Simulation summary

An ordered alloy formed by replacing 1 out of every 8 Ge atoms with Si in germanium (space group Fd$\bar{3}$m) (neutral Ge7Si cell of symmetry P-43m, in tension along [111], other stresses relaxed) was studied in r²SCAN, where its interatomic distance of the most elongated Ge-Si neighbor pair at 0% strain in tension equals 2.415 Å, its interatomic distance of the most elongated Ge-Si neighbor pair at 1% strain in tension equals 2.431 Å, its interatomic distance of the most elongated Ge-Si neighbor pair at 2.5% strain in tension equals 2.457 Å, its interatomic distance of the most elongated Ge-Si neighbor pair at 5% strain in tension equals 2.503 Å, its interatomic distance of the most elongated Ge-Si neighbor pair at 7.5% strain in tension equals 2.553 Å and its interatomic distance of the most elongated Ge-Si neighbor pair at 10% strain in tension equals 2.608 Å.